Computed values

DFT-r2SCAN run on VMn5Ga2 in No. 139 finished: worst-axis ρ_0λ = 20.1 ×10⁻¹⁶ Ω m², transport spin polarisation = 72 %
DFT-r2SCAN run on Ni2PtSi in No. 140 finished: worst-axis ρ_0λ = 36.8 ×10⁻¹⁶ Ω m²
DFT-r2SCAN run on MnFe2Co3 in No. 123 finished: worst-axis ρ_0λ = 20.0 ×10⁻¹⁶ Ω m², transport spin polarisation = 99 %
DFT-r2SCAN run on RhIr2Cu in No. 99 finished: worst-axis ρ_0λ = 9.13 ×10⁻¹⁶ Ω m²